Simulation summary

Compound; Space group; Method; Shear modulus [GPa]; Young's modulus [GPa]
BeGa2O4; I-42d; DFT (PBEsol); 65; 167
Gd3Y5O12; P1, No. 1; r2SCAN meta-GGA; 63; 165
CeCmO4; P4/nmm, No. 129; r2SCAN meta-GGA; 53; 145
AlMoO3; R3c, No. 161; r²SCAN+U; 93; 243
Ga3AlP4; I-42m; r2SCAN meta-GGA; 56; 139
Lu2CuO4; I4/mmm, No. 139; r²SCAN+U; 63; 168
MoGeSi; P3212; r2SCAN meta-GGA; 140; 340
Cu3Sc7Ge4W12S42; P1, No. 1; r2SCAN meta-GGA; 24; 63